First-principles data

According to r2SCAN+rVV10//rev-vdW-DF2, the reaction Mo(PhMe)* → Mo(cyclo[C(CH2)CHCHCHCHCH])* + H* on Mo(110) (remark: the same calculation in rev-vdW-DF2 missed its lab check) has an activation barrier from the adsorbed reactant of 0.47 eV. At the optB88-vdW//rev-vdW-DF2 level, the reaction CH3NC(CH3)NCH2* → CH3NC(CH3)NCH* + H* on Co(0001) (remark: the same calculation in rev-vdW-DF2 missed its lab check) shows an activation barrier from the adsorbed reactant of 0.42 eV and an energy of the transition state relative to the gas-phase reactant of -2.08 eV. At the RPBE//rev-vdW-DF2 level, bond cleavage in CHC* yielding C2* and H* on the Co/Si-terminated (100) facet of CoSi decorated with Si adatoms at 13.7 nm⁻² (surface cell area 1.17 nm²) shows an activation barrier from the adsorbed reactant of 1.94 eV and an energy of the transition state less that on the clean surface, both relative to the gas of 0.82 eV. According to rev-vdW-DF2, HCOOH(ads) → COOH(ads) + H(ads) on the Ru(10-11) surface (remark: this method missed its lab check) has an activation barrier from the adsorbed reactant of 0.09 eV and an energy of the transition state relative to the gas-phase reactant of -0.99 eV. At the optB88-vdW//rev-vdW-DF2 level, the reaction Ti(HN(CH3)2)(N(CH3)2)N* → Ti(N(CH3)2)N* + HN(CH3)2* on N/Ti-terminated TiN(100) (remark: the same calculation in rev-vdW-DF2 missed its lab check) shows an activation barrier from the adsorbed reactant of 1.06 eV. According to rev-vdW-DF2, the reaction CH* → C* + H* on Al/Sc-terminated Al3Sc(111) precovered with 13.8 Al per nm² (surface cell area 1.16 nm²) (remark: this method missed its lab check on clean surfaces' barriers) has an activation barrier from the adsorbed reactant of 1.53 eV, a reverse activation barrier from the separately adsorbed products of 0.81 eV and an energy of the transition state less that on the clean surface, both relative to the gas of -0.55 eV. At the r2SCAN+rVV10//rev-vdW-DF2 level, Cl atom transfer from adsorbed SiHCl to the Si-terminated Mo3Si(110) surface, leaving SiH* (remark: the same calculation in rev-vdW-DF2 missed its lab check) shows an activation barrier from the adsorbed reactant of 0.58 eV. At the r2SCAN+rVV10//rev-vdW-DF2 level, the reaction C2H2* → 2 CH* on Ni/Si-terminated NiSi(111) (remark: the same calculation in rev-vdW-DF2 missed its lab check) shows an activation barrier from the adsorbed reactant of 1.74 eV and an energy of the transition state relative to the gas-phase reactant of -1.43 eV.